DFT results

## Li2NbO6Os in R3, +1.2% (0001) biaxial strain
DFT-LDA results
average volume per atom: 10 Å³ per atom